DFT results

- FeCuTmBaO5 in No. 99: r2SCAN (remark: 4f moments left out) largest atomic moment 3.56 μB, magnetisation 0.00 T, lead of parallel spins over the best other order -310 meV per magnetic atom
- Li3RaHg2 in P6/mmm: r²SCAN, from the optical spectrum plasma energy of the free electrons 4.65 eV
- Ir3RhB in No. 160: r2SCAN formation energy -0.02 eV/atom
- NbRhO4 in No. 109: r2SCAN electronic permittivity by r2SCAN 8.65
- CuMgGe in No. 62: r²SCAN+rVV10, from the optical spectrum plasma energy of the free electrons 4.97 eV
- BiBr3 in No. 12: r²SCAN+D4 density-of-states mass of the electrons 0.95 mₑ, electrons' least distance to the next band, among the states near their edge 0.58 eV, electron mass in the lightest direction 0.55 mₑ, electron mass in the heaviest direction 3.45 mₑ, electrons' distance to the next band at their edge 0.68 eV, density-of-states mass of the holes 3.91 mₑ
- Mg2KCsF6 in No. 225: r²SCAN, Reuss's bound at 300 K Reuss bulk modulus at 300 K by r2SCAN 68.6 GPa
- K2SrZnBi2 in R-3m: HSE06 net magnetic moment 0.00 μB/atom
- ZnMg2Sb2 in No. 115, temperature: 300, grain: 50: Boltzmann equation in PET-MAD, on a structure that the potential relaxed and DFT didn't share of the lattice thermal conductivity that is tunnelling between modes at 300 K by the Boltzmann equation in a learned potential 3 %, share of the heat-carrying phonons' scattering that is by four-phonon collisions at 300 K by the Boltzmann equation in a learned potential 12 %, free path beyond which half of the heat is carried at 300 K by the Boltzmann equation in a learned potential 44.7 nm, mean lattice thermal conductivity in grains of 50 nm at 300 K by the Boltzmann equation in a learned potential 1.55 W/(m K)
- Cs2S2O5 in No. 11: r²SCAN+rVV10 formation energy -1.75 eV/atom; vs experimental value: Cs2S2O5 (phase not stated): formation enthalpy = -1521 kJ/mol (298 K)
- SnRbCl2F in No. 8: r2SCAN net magnetic moment 0.00 μB/atom
- antiperovskite La3InO in Pm-3m: r2SCAN formation energy -1.60 eV/atom